With r2SCAN, we obtain for MgHf₂Cu₂ (space group P4/mbm, no. 127) an interband ε2 (3 eV) of 11 and an interband ε2 (5 eV) of 6.2.

Calculations on Zr₂FeSi (space group Amm2, no. 38) with r2SCAN yield an electrons per atom (filled shells, Zr 4d) of 3.1, a band centre from the Fermi level (filled shells, Zr 4d) of -1.90 eV, an electrons per atom (filled shells, Fe 3d) of 6.8, a band centre from the Fermi level (filled shells, Fe 3d) of -2.17 eV, an electrons per atom (filled shells, Si 3p) of 3.1 and a band centre from the Fermi level (filled shells, Si 3p) of -2.90 eV.